Computed values

Within LDA, a 4-layer stack of MoS2 in AbA CaC AbA BcB stacking (sites lettered from the bottom, anions in capitals) (remark: not checked against measurements) is found to have a lattice constant (fixed at the lone layer's) of 3.120 Å, an electrostatic potential step (vacuum above minus below) of -82.9 mV and an out-of-plane 2D polarization (positive upward) of -0.734 pC/m.

a 5-layer stack of BN in Ab Ca Ab Ca Ab stacking (site order: bottom to top, uppercase = anion) was studied in optB86b-vdW (remark: not checked against measurements), where its lattice constant (fixed at the lone layer's) equals 2.510 Å, its interlayer binding energy (per interface) equals 25.56 meV/Å², its electrostatic potential step (vacuum above minus below) equals 0.0 mV and its out-of-plane 2D polarization (positive upward) equals 0.000 pC/m.

a parallel bilayer of WSe2 sliding from AbA BcB to AbA CaC stacking (sites lettered from the bottom, anions in capitals) was studied in optB86b-vdW (remark: not checked against measurements), where its lattice constant (fixed at the lone layer's) equals 3.297 Å, its change in the electrostatic potential step (vacuum above minus below) equals 101.6 mV, its switchable 2D polarization (half the magnitude of the change in the vertical dipole per area) equals 0.450 pC/m, its 2D elastic constant C11 of one layer equals 125.7 N/m and its 2D elastic constant C12 of one layer equals 22.8 N/m.

Within optB86b-vdW, a 5-layer stack of WS2 in AbA BcB CbC BcB CaC stacking (sites lettered from the bottom, anions in capitals) (remark: not checked against measurements) is found to have a lattice constant (fixed at the lone layer's) of 3.168 Å, an interlayer binding energy (per interface) of 25.25 meV/Å², an electrostatic potential step (vacuum above minus below) of -115.2 mV and an out-of-plane 2D polarization (positive upward) of -1.020 pC/m.

a 3-layer stack of H-MoTe2 in AbA BcB CbC stacking (site order: bottom to top, uppercase = anion) was studied in LDA (remark: not checked against measurements), where its lattice constant (fixed at the lone layer's) equals 3.465 Å, its electrostatic potential step (vacuum above minus below) equals -69.9 mV and its out-of-plane 2D polarization (positive upward) equals -0.619 pC/m.

a stack of α-In2Se3-type Ga2Se3 (fourfold side down), α-In2Se3-type Ga2Se3 (fourfold side up) and α-In2Se3-type Ga2Se3 (fourfold side down) (bottom to top) in AbBcA BcAaB AbBcA stacking (site order: bottom to top, uppercase = anion) was studied in rev-vdW-DF2 (remark: not checked against measurements), where its lattice constant (fixed at the lone layer's) equals 3.808 Å, its interlayer binding energy (per interface) equals 16.88 meV/Å², its electrostatic potential step (vacuum above minus below) equals -1103.4 mV and its out-of-plane 2D polarization (positive upward) equals -9.770 pC/m.

Within r2SCAN+rVV10, a 5-layer stack of GaSe in AbbA BccB AbbA BccB AbbA stacking (site order: bottom to top, uppercase = anion) is found to have a lattice constant (fixed at the lone layer's) of 3.751 Å.

an α-In₂Se₃-structured In₂S₃ single layer (biaxially strained by -1%, initialized in a polar state and then relaxed, six-coordinate metal layer above the four-coordinate one) was studied in PBEsol (remark: not checked against measurements; another form is lower than the polar one), where its lattice constant equals 3.822 Å, its thickness between its outer atomic planes equals 6.40 Å, its height of the middle anion above the metals' mean equals 0.384 Å, its out-of-plane 2D polarization (positive upward) equals -13.42 pC/m, its electrostatic potential step (vacuum above minus below) equals -1.515 V and its mean in-plane 2D stress (positive if tensile) equals -1.15 N/m.

Within r2SCAN+rVV10, bilayer α-In₂Se₃ (tetrahedral sides facing away from each other) sliding from AbBcA BaCcB to AbBcA CbAaC stacking (ε_biaxial = +2%, registry given bottom first, anions in caps) (remark: not checked against measurements) is found to have a lattice constant (fixed at the lone layer's with this strain) of 4.108 Å, a magnitude of the electrostatic potential step across a lone α-In2Se3 layer on this lattice of 1.325 V, a change in the electrostatic potential step (vacuum above minus below) of -34.4 mV, a switchable 2D polarization (half the magnitude of the change in the vertical dipole per area) of 0.152 pC/m, an interlayer binding energy of 16.18 meV/Å² and a peak interlayer shear stress of 367 MPa.

a stack of MoS2, MoS2 and WS2 (bottom to top) in AbA BcB CaC stacking (stacking order: bottom → top, anions: uppercase, in-plane lattices: strained to match) was studied in rev-vdW-DF2 (remark: not checked against measurements), where its lattice constant equals 3.166 Å, its interlayer binding energy (per interface) equals 22.57 meV/Å², its electrostatic potential step (vacuum above minus below) equals -88.8 mV and its out-of-plane 2D polarization (positive upward) equals -0.786 pC/m.

Within r2SCAN+rVV10, parallel-stacked 4-layer MoSe₂ with an AbA BcB AbA BcB sequence (site order: bottom to top, uppercase = anion) is found to have a lattice constant (fixed at the lone layer's) of 3.302 Å, an electrostatic potential step (vacuum above minus below) of -48.3 mV and an out-of-plane 2D polarization (positive upward) of -0.428 pC/m.

Within rev-vdW-DF2, an antiparallel bilayer of PtS2 sliding from AbC AcB to AbC BaC stacking (under a vertical pressure of 1 GPa, sites lettered from the bottom, anions in capitals) (remark: not checked against measurements) is found to have a lattice constant (fixed at the lone layer's) of 3.547 Å, a change in the electrostatic potential step (vacuum above minus below) of -246.7 mV, a switchable 2D polarization (half the magnitude of the change in the vertical dipole per area) of 1.092 pC/m, a 2D elastic constant C11 of one layer of 86.3 N/m and a 2D elastic constant C12 of one layer of 23.8 N/m.

Within LDA, a bilayer of GaSe-type In2SSe (Se-In-In-S from the bottom) on InSe sliding from AbbA BccB to AbbA CaaC stacking (stacking order: bottom → top, anions: uppercase, in-plane lattices: strained to match) (remark: not checked against measurements) is found to have a lattice constant of 3.913 Å, a change in the electrostatic potential step (vacuum above minus below) of 37.2 mV, a switchable 2D polarization (half the magnitude of the change in the vertical dipole per area) of 0.165 pC/m, a sliding barrier (out of AbbA CaaC stacking) of 20.01 meV per unit cell, a sliding barrier per area (out of AbbA CaaC stacking) of 1.509 meV/Å² and a sliding barrier (out of AbbA BccB stacking) of 19.50 meV per unit cell.

a vdW trilayer of MoSe₂ (AbA, bottom), WSe₂ (CaC, middle) and MoSe₂ (AbA, top) (stacking order: bottom → top, anions: uppercase, in-plane lattices: strained to match) was studied in optB86b-vdW (remark: not checked against measurements), where its lattice constant equals 3.293 Å, its interlayer binding energy (per interface) equals 24.84 meV/Å², its electrostatic potential step (vacuum above minus below) equals 0.0 mV and its out-of-plane 2D polarization (positive upward) equals 0.000 pC/m.

a 180°-twisted (antiparallel) HfS₂ bilayer whose stacking slides from AbC AcB to AbC BaC (out-of-plane pressure of 4 GPa, stacking labeled bottom to top, anions in uppercase) was studied in optB86b-vdW (remark: not checked against measurements), where its lattice constant (fixed at the lone layer's) equals 3.612 Å, its change in the electrostatic potential step (vacuum above minus below) equals -85.5 mV, its switchable 2D polarization (half the magnitude of the change in the vertical dipole per area) equals 0.378 pC/m, its 2D elastic constant C11 of one layer equals 84.6 N/m and its 2D elastic constant C12 of one layer equals 14.8 N/m.